First-principles data

At the r2SCAN+U level, Cs2V4O9 (P42/m, tetragonal) shows a C11 of 89.4 GPa, a C12 of 36.3 GPa, a C13 of 21.1 GPa, a C33 of 60.3 GPa, a C44 of 11.5 GPa and a C66 of 32.5 GPa.
At the r²SCAN level, BaLa4Si3O13 (P63, hexagonal) shows a C11 of 193 GPa, a C12 of 85.4 GPa, a C13 of 82.1 GPa, a C33 of 206 GPa and a C44 of 50.6 GPa.
According to r²SCAN, Cd2P3Cl (C2/c, monoclinic) has a C46 of -5.4 GPa.
At the r²SCAN level, K4CdV5O15Cl (P4) shows a C16 of 2.5 GPa.
At the r²SCAN level, Ca2CrN2 (C2/m, monoclinic) shows a C46 of -8.9 GPa.
According to r²SCAN, SrZrO3 (Imma) has a C44 of 81.2 GPa, a C55 of 67.0 GPa and a C66 of 77.0 GPa.
According to r²SCAN, Sr5Ca2Sn3N2 (Cmmm, orthorhombic) has a C44 of 27.7 GPa, a C55 of 41.4 GPa and a C66 of 39.8 GPa.
At the r2SCAN+rVV10 level, LaC (C2/m, monoclinic) shows a C44 of 0.9 GPa, a C55 of 12.1 GPa, a C66 of 11.8 GPa, a C15 of -1.9 GPa, a C25 of -4.5 GPa and a C35 of -1.5 GPa.
According to r²SCAN, Y12Fe6Ge (Im-3, cubic) has a C11 of 79.8 GPa, a C12 of 42.4 GPa and a C44 of 28.4 GPa.
According to r²SCAN, Sr2ZnS3 (Pnma, orthorhombic) has a C44 of 30.0 GPa, a C55 of 35.3 GPa and a C66 of 38.6 GPa.
According to r²SCAN, Mg2RhAu (P4/mmm, tetragonal) has a C11 of 152 GPa, a C12 of 102 GPa, a C13 of 76.2 GPa, a C33 of 192 GPa, a C44 of 67.0 GPa and a C66 of 78.8 GPa.
According to r²SCAN, Zn (P63/mmc, hexagonal) has a C11 of 212 GPa, a C12 of 54.9 GPa, a C13 of 55.1 GPa, a C33 of 50.0 GPa and a C44 of 31.6 GPa.
At the r²SCAN level, NdCrB4 (Pbam, orthorhombic) shows a C11 of 470 GPa, a C12 of 47.2 GPa, a C13 of 82.1 GPa, a C22 of 466 GPa, a C23 of 87.5 GPa and a C33 of 359 GPa.
According to r²SCAN, Ho6Ni2Sn (Immm) has a C11 of 99.6 GPa, a C12 of 36.9 GPa, a C13 of 53.1 GPa, a C22 of 97.1 GPa, a C23 of 43.9 GPa and a C33 of 99.5 GPa.
According to r2SCAN+rVV10, C5H4CdN10 (P-1, triclinic) has a C44 of 7.1 GPa, a C55 of 9.1 GPa, a C66 of 5.8 GPa, a C14 of -1.3 GPa, a C15 of -2.6 GPa and a C16 of 0.1 GPa.
According to r2SCAN+rVV10, BaSrMnSe3 (Pnma, orthorhombic) has a C11 of 73.5 GPa, a C12 of 30.5 GPa, a C13 of 30.9 GPa, a C22 of 77.6 GPa, a C23 of 23.4 GPa and a C33 of 77.0 GPa.
According to r²SCAN, Sc2Ir5InSi2 (P4/mbm, tetragonal) has a C11 of 322 GPa, a C12 of 136 GPa, a C13 of 149 GPa, a C33 of 389 GPa, a C44 of 108 GPa and a C66 of 118 GPa.
According to r2SCAN+rVV10, C16H16CoN2O4 (P-1, triclinic) has a C11 of 21.6 GPa, a C12 of 16.7 GPa, a C13 of 11.4 GPa, a C22 of 27.9 GPa, a C23 of 27.2 GPa and a C33 of 83.9 GPa.
According to r²SCAN, Ti3Cu4Ge2 (P-62m, hexagonal) has a C11 of 246 GPa, a C12 of 91.4 GPa, a C13 of 120 GPa, a C33 of 219 GPa and a C44 of 99.2 GPa.
According to r²SCAN, Y3Rh9Ga3Si2 (P-62m) has a C11 of 264 GPa, a C12 of 110 GPa, a C13 of 147 GPa, a C33 of 202 GPa and a C44 of 71.7 GPa.
According to r2SCAN+rVV10, Ti2SbS6 (C2/m, monoclinic) has a C44 of 32.0 GPa, a C55 of 36.6 GPa, a C66 of 28.7 GPa, a C15 of 20.0 GPa, a C25 of 12.9 GPa and a C35 of 30.7 GPa.
According to r²SCAN, La2MgCSb (P4/mmm) has a C11 of 143 GPa, a C12 of 28.9 GPa, a C13 of 42.2 GPa, a C33 of 129 GPa, a C44 of 52.8 GPa and a C66 of 31.4 GPa.
According to r²SCAN, Y3Zn4Sn2 (C2/m, monoclinic) has a C11 of 125 GPa, a C12 of 52.3 GPa, a C13 of 26.4 GPa, a C22 of 153 GPa, a C23 of 45.2 GPa and a C33 of 149 GPa.
According to r²SCAN, TmPd2Si2 (I4/mmm) has a C11 of 210 GPa, a C12 of 82.8 GPa, a C13 of 128 GPa, a C33 of 236 GPa, a C44 of 67.2 GPa and a C66 of 45.2 GPa.